Simulation summary

r2SCAN-D4//ωB97X-D3(BJ) gives the gas-phase dissociative ionization e⁻ + InOI → InI + O⁺ + 2 e⁻ (remark: not checked against measurements) a thermodynamic threshold energy at 0 K of 16.22 eV. DD-r2SCAN gives Os on Al's site in α-Al2O3 (R-3c) (net spin 3 μB at charge +2 and 2 μB at charge +1) (remark: such values missed their lab check) an E_rel (q = +2, from the q = +1 geometry) of 1.11 eV, a Huang–Rhys factor S for relaxation in charge state +2 from the geometry of charge state +1 of 13, an energy of the effective phonon mode at charge +2, 1D configuration coordinate for the +2/+1 transition of 80 meV, an E_rel (q = +1, from the q = +2 geometry) of 1.12 eV, a Huang–Rhys factor S for relaxation in charge state +1 from the geometry of charge state +2 of 13 and an energy of the effective phonon mode at charge +1, 1D configuration coordinate for the +2/+1 transition of 80 meV. scalar-relativistic r2SCAN predicts that the molybdenum–cesium neutral-atom pair in isolation (lowest electronic state found, unrestricted calculation) has a number of spin-up minus spin-down electrons with the atoms 0.35 Å apart of 1, a number of spin-up minus spin-down electrons with the atoms 0.4 Å apart of 3, a number of spin-up minus spin-down electrons with the atoms 0.45 Å apart of 3, a number of spin-up minus spin-down electrons with the atoms 0.5 Å apart of 3, a number of spin-up minus spin-down electrons with the atoms 0.6 Å apart of 1 and a number of spin-up minus spin-down electrons with the atoms 0.7 Å apart of 3. ωB97X-D3(BJ) predicts that the gas-phase reaction MoOF4 + Si(OOH)(OSiH3)3 → Mo(OOSi(OSiH3)3)(OH)F4 (second reactant: a molecular model of a hydroperoxide; surface modeled: silica) has an entropy of reaction at 298 K and 1 bar of -198.7 J/(mol K) and a change in zero-point energy on reaction of 3.9 kJ mol⁻¹. r2SCAN on HSE06 geometries predicts that Zn on Si's site next to interstitial Cu in diamond cubic Si (Fd-3m) (charge 0, spin 1/2, about Cs symmetry, nucleus: Si with 3 Si at 2.34 to 2.36 Å, 1 Cu at 2.53 Å and 1 Zn at 2.55 Å, with the most spin, mean of 2 alike) (remark: the isotropic part lacks core polarization) has a ²⁹Si a_iso of -62.7 MHz and an anisotropic part b of the silicon-29 hyperfine interaction (where A∥ = a + 2b) of -18.6 MHz. r2SCAN with HSE06 band edges gives Br on N's site in wurtzite GaN (P63mc) (with the pure elements as reservoirs) (remark: not converged with the cell's size; not checked against measurements) a defect formation energy at mid-gap of 2.78 eV and a lowest-formation-energy charge state at midgap of 2 e. HSE06 gives monoclinic (P21/c) ZrO2 with La on 6.25% of the cation sites and compensating vacancies on 1.56% of the O sites (stress-free, one quasi-random Zr30La2O63 cell) (remark: not checked against measurements) a shortest edge length of the pseudo-cubic unit cell of 5.177 angstrom, a median of the three pseudocubic lattice parameters of 5.237 angstrom and a longest pseudocubic lattice parameter of 5.347 angstrom. RPBE predicts that a single Mo adatom on Cu(111) with W in a quarter of its top layer (remark: not checked against measurements; the search for paths was incomplete; a lower site may have been missed; the adatom is metastable, as it's lower once it enters or rearranges the surface; it may sink or react before it hops; a saddle lies slightly off the traced path; functionals disagree on its spin; the added element's arrangement is assumed) has an Ed (hopping, easiest direction) of 0.527 eV.